Simulation summary

HSE06 ΔSCF on r2SCAN+rVV10 geometries predicts that a surface Si atom (bonded to 3 Si, and to N of the adsorbate; 0.3 Å below the adsorbate-free surface's top heavy atom; one of 2 alike) beside intact adsorbed SiH2(NEt2)2 on bare Si(100) p(2×2) surface with tilted dimers (adsorbed at an areal density of 0.42/nm²) (remark: its lab check passed, but had no case like this; partly dissociated, with a bond stretched by over 18%; at best metastable, as a reacted form is lower) has a Si 2p3/2 BE (vs. E_vac of the adsorbate-free surface, one-point calibration to experiment) of 104.75 eV and a Si 2p3/2 chemical shift referenced to the substrate's own Si 2p3/2 line of 0.46 eV.